Relaxed structures from a DFT study of interstitial C near the interface of Al2O3 on 4H-SiC(0001)

They can include metastable forms and reference structures, such as a clean host or a free molecule. Learned potentials proposed many of the starting structures, and made any amorphous part.

A periodic cell (Al50C76H4O81Si75, charge -1, net moment 1 μB), relaxed in r2SCAN:
286
Lattice="11.0974 0 0 -0.4268 11.0892 0 0.2194 0.2714 24.2736" pbc="T T T"
C 8.176 0.781 0.113
C 10.327 3.065 0.212
C 7.315 3.731 0.194
C 4.281 4.423 0.157
C 6.487 6.642 0.204
C 0.44 8.193 0.2
C 8.681 8.9 0.243
C 5.584 9.615 0.161
C 0.057 0.077 0.283
C 5.171 1.497 0.291
C 3.43 7.499 0.256
C 2.584 10.463 0.265
C 2.212 2.323 0.369
C 1.295 5.222 0.367
C 9.469 5.966 0.402
Si 4.74 6.175 0.748
Si 6.481 0.25 0.794
Si 8.605 2.506 0.782
Si 5.606 3.249 0.818
Si 6.897 8.388 0.768
Si 9.001 10.669 0.847
Si 0.458 1.826 0.879
Si 7.74 5.437 0.875
Si 1.707 7.002 0.86
Si 3.918 9.197 0.878
Si 0.872 9.884 0.877
Si 3.49 1.057 0.972
Si 2.641 4.042 0.994
Si 10.709 4.727 1.042
Si 9.916 7.685 0.98
C 6.467 0.284 2.712
C 8.6 2.508 2.712
C 5.603 3.246 2.715
C 4.744 6.215 2.683
C 6.921 8.434 2.678
C 3.883 9.201 2.744
C 9.028 10.658 2.742
C 3.473 1.047 2.816
C 0.494 1.793 2.77
C 2.624 4.015 2.837
C 7.752 5.46 2.751
C 1.754 6.957 2.765
C 9.886 7.695 2.831
C 0.915 9.914 2.768
C 10.726 4.729 2.867
Si 6.043 4.967 3.334
Si 5.196 7.96 3.308
Si 1.757 0.547 3.416
Si 9.87 1.293 3.388
Si 6.89 2.016 3.36
Si 3.918 2.778 3.428
Si 9.006 4.22 3.418
Si 3.05 5.749 3.41
Si 8.162 7.192 3.391
Si 2.189 8.68 3.406
Si 10.301 9.43 3.414
Si 7.321 10.156 3.364
Si 4.342 10.896 3.409
Si 0.916 3.501 3.456
Si 0.063 6.466 3.457
C 6.069 4.957 5.198
C 5.199 7.984 5.184
C 1.76 0.546 5.303
C 9.871 1.296 5.284
C 6.876 2.023 5.273
C 3.907 2.767 5.31
C 0.922 3.5 5.324
C 9.027 4.227 5.297
C 3.061 5.738 5.312
C 0.061 6.46 5.329
C 8.161 7.202 5.283
C 2.19 8.677 5.299
C 10.301 9.43 5.3
C 7.319 10.167 5.258
C 4.322 10.889 5.3
Si 4.828 6.238 5.762
Si 6.457 0.295 5.914
Si 3.471 1.038 5.932
Si 0.479 1.776 5.935
Si 8.577 2.514 5.925
Si 5.609 3.28 5.922
Si 2.631 3.999 5.947
Si 10.733 4.728 5.947
Si 7.754 5.465 5.905
Si 9.866 7.701 5.93
Si 6.887 8.452 5.9
Si 3.902 9.15 5.927
Si 0.911 9.908 5.939
Si 9.016 10.662 5.916
Si 1.766 6.96 5.958
C 5.221 6.324 7.482
C 6.435 0.286 7.801
C 3.459 1.035 7.816
C 0.458 1.758 7.815
C 8.558 2.514 7.814
C 5.588 3.297 7.82
C 2.563 3.936 7.815
C 10.748 4.717 7.828
C 7.853 5.449 7.782
C 1.66 6.965 7.826
C 9.839 7.714 7.805
C 6.925 8.511 7.787
C 3.876 9.134 7.834
C 0.902 9.905 7.823
C 9.017 10.677 7.798
Si 8.132 0.785 8.439
Si 5.177 1.538 8.436
Si 10.274 2.996 8.437
Si 9.494 5.968 8.449
Si 6.691 6.758 8.403
Si 8.589 8.969 8.443
Si 10.716 11.132 8.439
Si 2.152 2.243 8.454
Si 7.305 3.789 8.467
Si 1.341 5.215 8.476
Si 0.42 8.186 8.462
Si 5.585 9.64 8.479
Si 2.61 10.406 8.468
Si 4.194 4.35 8.592
C 4.342 6.126 8.599
Si 3.245 7.513 8.621
C 8.108 0.776 10.338
C 5.173 1.521 10.31
C 10.258 2.982 10.318
C 9.467 5.991 10.323
C 6.541 6.708 10.277
C 8.556 8.947 10.321
C 10.706 11.11 10.322
C 2.153 2.262 10.367
C 7.305 3.788 10.389
C 1.331 5.205 10.39
C 0.434 8.169 10.361
C 5.563 9.637 10.394
C 2.589 10.44 10.375
C 4.275 4.324 10.454
C 3.314 7.547 10.492
Si 4.721 6.205 10.611
Si 0.445 1.746 10.909
Si 8.544 2.499 10.896
Si 10.692 4.722 10.949
Si 8.983 10.651 10.915
Si 6.398 0.277 10.992
Si 3.465 1.072 10.961
Si 5.612 3.226 10.98
Si 2.587 3.967 11.013
Si 7.783 5.539 11.034
Si 1.692 6.931 11.043
Si 9.828 7.725 10.966
Si 6.859 8.396 10.996
Si 3.843 9.193 11.035
Si 0.888 9.881 10.961
H 4.758 6.194 12.166
H 0.455 1.7 12.387
O 10.59 4.649 12.534
O 6.196 0.383 12.634
O 3.609 1.181 12.639
O 8.442 2.429 12.565
O 9.729 7.898 12.626
O 6.907 8.269 12.597
O 0.874 9.69 12.614
O 9.068 10.737 12.553
O 5.63 3.16 12.654
O 2.699 3.989 12.698
O 8.025 5.676 12.679
O 1.743 6.852 12.713
O 3.75 9.335 12.685
Al 4.248 10.915 13.525
Al 3.995 2.908 13.573
Al 9.334 4.131 13.648
Al 8.105 7.422 13.558
Al 9.567 1.063 13.747
Al 6.918 2.329 13.737
Al 2.006 8.505 13.696
Al 10.157 9.442 13.692
Al 2.541 5.447 13.931
O 10.309 2.642 14.153
O 10.471 11.132 14.424
O 7.966 1.023 14.62
O 5.068 1.864 14.634
O 7.728 3.754 14.605
O 8.689 8.915 14.626
O 3.935 4.399 14.743
O 2.891 7.114 14.747
O 2.697 10.186 14.652
O 0.462 8.768 14.791
O 2.012 1.705 14.907
Al 1.083 11.082 14.883
O 1.261 4.578 14.992
O 9.748 5.249 15.05
Al 0.693 2.836 15.059
O 7.608 6.825 15.246
O 5.16 10.447 15.167
Al 7.928 5.138 15.72
Al 6.685 11.179 15.789
Al 0.12 5.515 15.982
Al 3.817 9.621 16.077
Al 8.138 8.387 16.221
Al 4.726 1.375 16.273
Al 4.432 4.412 16.423
Al 2.839 7.175 16.499
O 10.945 2.412 16.644
O 0.971 6.901 16.646
Al 0.368 8.628 16.609
O 0.576 10.686 16.63
O 6.221 4.398 16.764
O 4.526 8.008 16.841
O 6.393 1.393 16.896
O 2.309 8.892 16.878
O 7.371 10.021 16.913
O 4.051 2.788 17.146
O 3.476 11.12 17.067
O 9.695 8.459 17.159
O 8.869 5.068 17.316
O 3.247 5.546 17.278
Al 0.222 0.957 17.553
O 0.321 4.726 17.649
Al 6.841 2.96 17.684
O 7.285 7.452 17.723
Al 10.021 3.584 17.753
Al 1.909 10.457 17.869
O 8.516 2.631 18.089
Al 5.623 7.783 18.212
O 1.831 1.124 18.377
Al 1.861 5.189 18.407
Al 8.64 6.484 18.355
O 9.648 11.239 18.542
Al 3.27 2.132 18.583
O 0.573 9.074 18.623
Al 7.118 10.315 18.689
O 5.538 9.488 18.892
Al 9.895 9.077 18.98
O 10.612 2.638 19.243
O 2.369 3.576 19.2
Al 9.141 1.473 19.399
O 6.158 3.462 19.355
O 9.823 7.239 19.421
O 2.667 10.035 19.383
O 4.594 1.198 19.476
O 5.356 6.459 19.516
O 7.361 0.815 19.558
O 8.183 9.299 19.613
O 1.687 6.45 19.683
Al 4.297 10.479 19.662
O 8.132 5.512 19.762
Al 1.779 8.422 19.827
Al 6.472 5.117 19.937
Al 1.004 2.845 20.101
Al 5.921 2.046 20.447
O 3.395 8.144 20.573
Al 9.434 6.283 20.918
O 10.211 9.71 20.93
O 1.513 1.375 21.029
Al 4.423 6.9 21.059
O 9.615 1.166 21.198
O 0.68 4.186 21.181
Al 1.506 5.815 21.424
Al 8.528 9.186 21.405
O 4.523 10.335 21.427
Al 11.154 0.268 21.48
O 1.37 9.066 21.518
O 4.422 2.562 21.595
O 3.422 5.474 21.591
O 11.02 6.839 21.734
O 8.289 7.397 21.708
O 7.205 2.338 21.784
O 6.449 5.145 21.774
O 5.736 7.883 21.84
O 9.254 4.685 22.004
Al 3.03 9.338 22.021
O 7.28 10.359 21.962
Al 2.98 1.446 22.113
Al 8.262 0.943 22.378
Al 7.661 3.954 22.508
Al 0.005 8.512 22.532
Al 5.762 9.601 22.473
Al 3.937 4.066 22.606
Al 6.887 6.784 22.556
Al 10.848 4.201 22.729
O 2.749 10.963 23.012
O 0.396 0.358 23.131
O 3.521 8.033 23.097
O 9.385 9.15 23.103
O 2.6 2.82 23.165
O 1.238 5.255 23.211
H 5.359 1.746 23.472
H 9.757 6.294 23.59

A periodic cell (Al50C76H4O81Si75, charge -1, net moment 1 μB), relaxed in r2SCAN:
286
Lattice="11.0974 0 0 -0.4268 11.0892 0 0.2194 0.2714 24.2736" pbc="T T T"
C 8.186 0.771 0.12
C 10.333 3.05 0.208
C 7.323 3.722 0.207
C 4.29 4.409 0.158
C 6.5 6.633 0.209
C 0.446 8.18 0.201
C 5.597 9.603 0.164
C 0.064 0.064 0.286
C 5.182 1.488 0.305
C 3.439 7.483 0.253
C 8.688 8.889 0.254
C 2.594 10.448 0.274
C 2.218 2.306 0.362
C 1.301 5.208 0.362
C 9.471 5.955 0.415
Si 4.754 6.163 0.749
Si 6.492 0.239 0.802
Si 8.614 2.496 0.79
Si 5.615 3.243 0.835
Si 6.903 8.376 0.785
Si 0.465 1.813 0.881
Si 7.743 5.426 0.898
Si 1.715 6.987 0.861
Si 3.935 9.178 0.882
Si 0.879 9.871 0.883
Si 9.009 10.657 0.859
Si 3.497 1.043 0.974
Si 2.645 4.022 0.986
Si 10.714 4.712 1.041
Si 9.923 7.674 0.989
C 6.479 0.272 2.719
C 8.611 2.498 2.721
C 5.614 3.243 2.738
C 4.759 6.2 2.671
C 6.919 8.415 2.705
C 3.908 9.179 2.745
C 3.481 1.029 2.816
C 0.5 1.779 2.774
C 2.628 3.987 2.819
C 7.749 5.449 2.781
C 1.767 6.939 2.757
C 9.893 7.683 2.838
C 0.922 9.902 2.768
C 9.034 10.642 2.757
C 10.728 4.71 2.861
Si 5.195 7.921 3.346
Si 1.764 0.532 3.425
Si 9.879 1.28 3.397
Si 6.903 2.004 3.362
Si 3.924 2.761 3.428
Si 9.012 4.213 3.431
Si 6.034 4.972 3.379
Si 3.076 5.721 3.384
Si 8.174 7.183 3.414
Si 2.208 8.671 3.396
Si 10.313 9.414 3.431
Si 7.326 10.138 3.379
Si 4.353 10.881 3.406
Si 0.924 3.49 3.454
Si 0.071 6.446 3.453
C 3.087 5.702 5.231
C 1.762 0.535 5.311
C 9.879 1.287 5.297
C 6.897 2.008 5.27
C 3.919 2.745 5.307
C 0.929 3.497 5.328
C 9.027 4.228 5.318
C 6.049 4.971 5.276
C 0.055 6.436 5.306
C 8.171 7.2 5.306
C 5.186 7.924 5.257
C 2.22 8.687 5.26
C 10.307 9.423 5.32
C 7.317 10.145 5.28
C 4.337 10.88 5.294
Si 6.463 0.286 5.912
Si 3.475 1.018 5.925
Si 0.491 1.779 5.939
Si 8.591 2.513 5.927
Si 5.627 3.25 5.912
Si 2.647 4 5.924
Si 10.746 4.74 5.943
Si 7.752 5.474 5.926
Si 4.764 6.197 5.905
Si 1.772 6.957 5.934
Si 6.877 8.423 5.919
Si 3.897 9.147 5.911
Si 9.018 10.652 5.931
Si 9.895 7.699 5.965
Si 0.917 9.88 5.968
C 1.177 7.571 7.559
C 2.155 6.556 7.739
C 6.432 0.291 7.802
C 3.472 0.999 7.812
C 0.463 1.846 7.826
C 8.577 2.533 7.82
C 5.636 3.248 7.804
C 2.677 3.893 7.817
C 10.748 4.78 7.835
C 7.782 5.484 7.813
C 4.862 6.17 7.805
C 9.697 7.779 7.846
C 6.807 8.45 7.812
C 3.848 9.139 7.819
C 8.971 10.694 7.822
C 0.83 10.083 7.854
Si 8.117 0.812 8.444
Si 5.17 1.531 8.422
Si 2.209 2.229 8.445
Si 10.28 3.057 8.442
Si 4.357 4.469 8.432
Si 11.096 0.159 8.456
Si 7.324 3.786 8.452
Si 1.409 5.099 8.466
Si 9.462 6.029 8.466
Si 6.507 6.697 8.456
Si 3.59 7.371 8.454
Si 8.468 8.982 8.46
Si 5.545 9.663 8.458
Si 2.571 10.391 8.466
Si 0.18 8.47 8.58
C 8.095 0.807 10.346
C 5.163 1.561 10.301
C 10.256 3.019 10.33
C 4.325 4.492 10.336
C 9.454 6.029 10.346
C 8.531 8.971 10.349
C 10.691 11.166 10.349
C 2.189 2.283 10.366
C 7.315 3.813 10.376
C 1.321 5.205 10.374
C 6.465 6.713 10.355
C 3.457 7.451 10.354
C 0.425 8.23 10.426
C 5.558 9.668 10.374
C 2.587 10.43 10.38
Si 0.459 1.801 10.922
Si 8.542 2.524 10.904
Si 5.615 3.276 10.921
Si 2.622 4.011 10.948
Si 1.733 6.944 10.932
Si 8.966 10.687 10.93
Si 6.385 0.306 10.984
Si 3.477 1.073 10.966
Si 10.687 4.751 10.96
Si 7.781 5.554 11.047
Si 4.758 6.221 10.952
Si 9.816 7.753 11.008
Si 6.841 8.437 11.018
Si 3.856 9.169 10.964
Si 0.878 9.942 11.002
H 0.494 1.77 12.4
H 4.726 6.181 12.446
O 10.585 4.691 12.548
O 6.166 0.35 12.62
O 3.628 1.165 12.65
O 8.42 2.462 12.572
O 5.605 3.205 12.599
O 2.773 4.025 12.635
O 1.814 6.907 12.612
O 6.864 8.289 12.621
O 3.73 9.256 12.625
O 9.045 10.759 12.569
O 7.998 5.704 12.689
O 9.699 7.924 12.664
O 0.879 9.781 12.657
Al 4.235 10.831 13.479
Al 4.013 2.917 13.557
Al 8.076 7.445 13.579
Al 9.335 4.148 13.658
Al 2.005 8.506 13.667
Al 10.112 9.47 13.722
Al 9.54 1.083 13.761
Al 6.891 2.383 13.759
Al 2.541 5.437 13.917
O 10.3 2.656 14.148
O 10.431 11.149 14.455
O 7.941 1.053 14.618
O 5.134 1.974 14.646
O 7.722 3.789 14.604
O 8.645 8.943 14.643
O 2.715 10.148 14.615
O 3.927 4.412 14.729
O 2.86 7.095 14.722
O 0.452 8.792 14.781
Al 1.068 11.042 14.84
O 2.006 1.676 14.871
Al 0.693 2.814 15.048
O 1.257 4.564 14.958
O 9.747 5.262 15.057
O 5.146 10.478 15.145
O 7.598 6.835 15.257
Al 7.93 5.152 15.737
Al 6.681 11.19 15.787
Al 0.129 5.507 15.973
Al 3.818 9.625 16.07
Al 4.734 1.386 16.246
Al 8.124 8.396 16.242
Al 4.432 4.407 16.414
Al 2.831 7.172 16.482
O 10.951 2.406 16.635
O 0.964 6.906 16.622
Al 0.362 8.633 16.607
O 0.584 10.678 16.613
O 6.22 4.398 16.767
O 4.529 8.006 16.82
O 6.389 1.391 16.902
O 2.312 8.89 16.86
O 7.353 10.026 16.914
O 3.468 11.131 17.035
O 4.041 2.786 17.131
O 9.691 8.468 17.157
O 8.873 5.07 17.323
O 3.244 5.545 17.264
Al 0.225 0.946 17.539
O 0.336 4.72 17.634
Al 6.842 2.958 17.692
O 7.28 7.452 17.73
Al 10.029 3.58 17.751
Al 1.914 10.455 17.854
O 8.521 2.629 18.081
Al 5.613 7.777 18.214
O 1.832 1.116 18.367
Al 1.872 5.176 18.411
Al 8.637 6.483 18.365
O 9.652 11.236 18.532
Al 3.275 2.12 18.573
O 0.577 9.067 18.613
Al 7.112 10.314 18.695
O 5.533 9.483 18.889
Al 9.898 9.078 18.985
O 10.619 2.635 19.236
O 2.376 3.564 19.196
Al 9.147 1.469 19.397
O 6.159 3.459 19.358
O 9.825 7.237 19.42
O 2.675 10.023 19.362
O 4.598 1.189 19.469
O 5.353 6.456 19.52
O 7.364 0.815 19.555
O 8.182 9.298 19.612
O 1.692 6.441 19.679
Al 4.297 10.471 19.671
O 8.13 5.509 19.766
Al 1.781 8.419 19.826
Al 6.47 5.114 19.947
Al 1.01 2.834 20.101
Al 5.926 2.04 20.451
O 3.396 8.14 20.575
Al 9.44 6.278 20.922
O 10.21 9.707 20.922
O 1.52 1.362 21.027
Al 4.423 6.899 21.076
O 9.623 1.162 21.194
O 0.681 4.177 21.175
Al 1.51 5.805 21.425
Al 8.531 9.182 21.408
O 4.525 10.327 21.432
Al 11.158 0.26 21.482
O 1.371 9.068 21.516
O 4.431 2.547 21.595
O 3.426 5.463 21.591
O 11.028 6.835 21.73
O 8.293 7.393 21.705
O 7.214 2.334 21.788
O 6.453 5.141 21.781
O 5.745 7.88 21.844
O 9.258 4.682 22.006
Al 3.031 9.328 22.032
O 7.285 10.36 21.959
Al 2.988 1.432 22.115
Al 8.273 0.941 22.385
Al 7.667 3.95 22.52
Al 0.011 8.502 22.542
Al 5.771 9.598 22.479
Al 3.945 4.054 22.609
Al 6.897 6.781 22.563
Al 10.853 4.188 22.729
O 2.753 10.949 23.016
O 0.391 0.342 23.133
O 3.526 8.012 23.091
O 9.386 9.139 23.107
O 2.603 2.807 23.157
O 1.238 5.244 23.205
H 5.377 1.749 23.485
H 9.74 6.28 23.602

A periodic cell (Al50C76H4O81Si75), relaxed in r2SCAN:
286
Lattice="11.0974 0 0 -0.4268 11.0892 0 0.2194 0.2714 24.2736" pbc="T T T"
C 8.174 0.794 0.113
C 10.323 3.077 0.217
C 7.312 3.741 0.2
C 4.279 4.435 0.161
C 6.485 6.653 0.205
C 0.437 8.205 0.197
C 8.681 8.913 0.237
C 5.582 9.628 0.158
C 0.055 0.092 0.283
C 5.169 1.512 0.298
C 3.427 7.511 0.256
C 2.581 10.478 0.259
C 2.209 2.337 0.37
C 1.292 5.234 0.368
C 9.464 5.976 0.409
Si 4.738 6.188 0.743
Si 6.48 0.264 0.79
Si 8.602 2.517 0.783
Si 5.605 3.264 0.822
Si 6.898 8.402 0.756
Si 8.999 10.682 0.843
Si 0.456 1.84 0.881
Si 7.735 5.447 0.878
Si 1.702 7.014 0.854
Si 3.912 9.214 0.866
Si 0.869 9.898 0.871
Si 3.487 1.072 0.971
Si 2.639 4.055 0.994
Si 10.706 4.737 1.043
Si 9.913 7.697 0.974
C 6.465 0.3 2.714
C 8.597 2.518 2.717
C 5.6 3.264 2.727
C 4.74 6.236 2.685
C 6.924 8.45 2.667
C 3.872 9.224 2.731
C 9.026 10.672 2.742
C 3.469 1.067 2.818
C 0.493 1.809 2.776
C 2.623 4.032 2.843
C 7.745 5.469 2.761
C 1.747 6.97 2.763
C 9.881 7.707 2.828
C 0.909 9.93 2.764
C 10.723 4.739 2.872
Si 6.035 4.987 3.341
Si 5.194 7.995 3.273
Si 1.754 0.561 3.413
Si 9.87 1.305 3.388
Si 6.888 2.031 3.362
Si 3.915 2.795 3.432
Si 9.004 4.228 3.418
Si 3.044 5.769 3.403
Si 0.056 6.477 3.45
Si 8.159 7.204 3.383
Si 2.181 8.696 3.393
Si 10.297 9.442 3.408
Si 7.32 10.171 3.357
Si 4.338 10.916 3.4
Si 0.919 3.515 3.462
C 5.201 8.049 5.14
C 6.051 4.991 5.229
C 1.759 0.557 5.304
C 9.875 1.305 5.29
C 6.873 2.039 5.283
C 3.907 2.786 5.32
C 0.936 3.517 5.34
C 9.026 4.23 5.301
C 3.066 5.772 5.319
C 0.05 6.466 5.323
C 8.154 7.207 5.281
C 2.179 8.691 5.289
C 10.295 9.437 5.298
C 7.319 10.18 5.26
C 4.317 10.915 5.293
Si 4.822 6.335 5.692
Si 6.453 0.305 5.911
Si 3.467 1.054 5.93
Si 0.484 1.787 5.938
Si 8.579 2.516 5.928
Si 5.605 3.294 5.934
Si 10.734 4.733 5.946
Si 7.76 5.469 5.907
Si 1.745 6.975 5.943
Si 9.858 7.707 5.923
Si 6.887 8.463 5.882
Si 3.888 9.182 5.898
Si 0.902 9.919 5.929
Si 9.015 10.669 5.912
Si 2.649 4.026 5.963
C 5.25 6.349 7.431
C 6.43 0.269 7.801
C 3.46 1.039 7.818
C 0.469 1.761 7.821
C 8.566 2.494 7.82
C 5.605 3.29 7.843
C 10.754 4.702 7.83
C 7.883 5.414 7.79
C 1.603 6.963 7.815
C 9.821 7.705 7.801
C 6.888 8.454 7.779
C 3.854 9.134 7.805
C 0.891 9.904 7.817
C 9.003 10.658 7.798
C 2.607 3.967 7.854
Si 8.128 0.767 8.443
Si 5.179 1.523 8.444
Si 10.277 2.983 8.445
C 4.292 6.124 8.364
Si 6.718 6.679 8.419
Si 8.57 8.943 8.436
Si 10.71 11.127 8.44
Si 2.166 2.247 8.468
Si 7.328 3.758 8.479
Si 1.33 5.206 8.48
Si 9.511 5.955 8.452
Si 3.191 7.514 8.533
Si 0.391 8.191 8.456
Si 5.568 9.615 8.463
Si 2.595 10.407 8.455
Si 4.261 4.349 8.654
C 8.103 0.754 10.341
C 5.17 1.507 10.318
C 10.258 2.965 10.328
C 9.462 5.977 10.325
C 6.493 6.656 10.284
C 8.548 8.919 10.315
C 10.704 11.093 10.323
C 2.166 2.243 10.381
C 7.309 3.764 10.4
C 1.328 5.182 10.391
C 3.365 7.468 10.409
C 0.443 8.151 10.355
C 5.559 9.609 10.37
C 2.59 10.407 10.364
C 4.292 4.346 10.5
Si 4.732 6.176 10.799
Si 0.447 1.729 10.917
Si 8.545 2.473 10.914
Si 8.977 10.631 10.919
Si 6.392 0.246 10.99
Si 3.472 1.041 10.975
Si 5.621 3.199 11.006
Si 2.582 3.947 11.034
Si 10.686 4.704 10.957
Si 7.786 5.507 11.045
Si 1.7 6.903 11.017
Si 9.831 7.707 10.971
Si 6.853 8.377 10.985
Si 3.848 9.153 10.998
Si 0.885 9.864 10.961
H 4.757 6.233 12.31
H 0.462 1.682 12.393
O 10.589 4.65 12.541
O 6.174 0.296 12.62
O 8.435 2.408 12.577
O 9.728 7.887 12.624
O 6.896 8.238 12.583
O 3.732 9.256 12.648
O 0.873 9.672 12.608
O 9.063 10.721 12.554
O 3.618 1.135 12.651
O 5.625 3.136 12.67
O 2.694 3.968 12.712
O 8.013 5.671 12.678
O 1.78 6.85 12.678
Al 4.246 10.828 13.509
Al 3.972 2.863 13.612
Al 8.104 7.419 13.564
Al 9.563 1.054 13.75
Al 9.349 4.126 13.672
Al 1.998 8.483 13.695
Al 10.161 9.434 13.699
Al 6.916 2.351 13.787
Al 2.538 5.421 13.96
O 10.316 2.633 14.151
O 10.488 11.131 14.406
O 7.96 1.018 14.621
O 7.741 3.763 14.615
O 8.683 8.912 14.619
O 2.704 10.16 14.624
O 5.105 1.887 14.662
O 2.877 7.09 14.746
O 3.931 4.386 14.752
O 0.458 8.745 14.786
O 2.042 1.719 14.871
Al 1.101 11.09 14.874
O 1.254 4.572 14.997
Al 0.699 2.829 15.061
O 9.753 5.255 15.056
O 5.164 10.418 15.147
O 7.605 6.823 15.244
Al 7.93 5.142 15.739
Al 6.679 11.165 15.785
Al 0.119 5.514 15.999
Al 3.824 9.611 16.077
Al 8.139 8.386 16.224
Al 4.736 1.382 16.289
Al 4.44 4.408 16.433
Al 2.84 7.169 16.503
O 10.958 2.406 16.64
Al 0.371 8.624 16.61
O 0.589 10.697 16.614
O 0.976 6.897 16.657
O 6.233 4.39 16.765
O 4.527 8 16.836
O 6.402 1.378 16.906
O 2.311 8.89 16.863
O 7.37 10.013 16.909
O 3.48 11.115 17.046
O 4.056 2.789 17.158
O 9.698 8.46 17.153
O 8.882 5.073 17.322
O 3.252 5.543 17.28
Al 0.231 0.958 17.562
Al 6.848 2.951 17.694
O 0.329 4.72 17.656
O 7.288 7.448 17.72
Al 10.03 3.579 17.756
Al 1.916 10.457 17.859
O 8.526 2.628 18.086
Al 5.626 7.781 18.211
O 1.844 1.121 18.372
Al 1.867 5.19 18.415
Al 8.647 6.49 18.362
O 9.655 11.229 18.539
Al 3.272 2.137 18.597
O 0.577 9.081 18.611
Al 7.117 10.316 18.686
O 5.538 9.488 18.886
Al 9.897 9.09 18.976
O 10.625 2.623 19.235
O 2.372 3.579 19.209
Al 9.146 1.466 19.398
O 6.164 3.463 19.357
O 9.827 7.25 19.423
O 2.676 10.029 19.368
O 4.598 1.199 19.476
O 5.358 6.461 19.515
O 7.365 0.816 19.556
O 8.183 9.302 19.61
O 1.688 6.456 19.683
Al 4.301 10.479 19.663
O 8.135 5.519 19.767
Al 1.78 8.428 19.823
Al 6.475 5.12 19.939
Al 1.004 2.853 20.109
Al 5.921 2.05 20.451
O 3.393 8.148 20.578
Al 9.436 6.293 20.921
O 10.212 9.717 20.928
O 1.517 1.381 21.028
Al 4.423 6.904 21.056
O 9.618 1.171 21.197
O 0.674 4.195 21.182
Al 1.506 5.824 21.425
Al 8.528 9.194 21.401
O 4.521 10.341 21.427
Al 11.157 0.274 21.48
O 1.37 9.083 21.513
O 4.422 2.569 21.596
O 3.421 5.482 21.594
O 11.023 6.848 21.736
O 8.291 7.406 21.714
O 7.205 2.344 21.788
O 6.447 5.15 21.777
O 5.734 7.889 21.841
O 9.251 4.695 22.011
Al 3.03 9.346 22.019
O 7.281 10.366 21.961
Al 2.979 1.457 22.113
Al 8.264 0.95 22.376
Al 7.66 3.961 22.51
Al 0.005 8.523 22.525
Al 5.762 9.609 22.469
Al 3.939 4.075 22.606
Al 6.887 6.791 22.554
Al 10.846 4.208 22.731
O 2.748 10.974 23.01
O 0.397 0.386 23.133
O 3.516 8.044 23.099
O 9.389 9.168 23.1
O 2.601 2.831 23.168
O 1.235 5.261 23.214
H 5.358 1.767 23.478
H 9.747 6.298 23.596
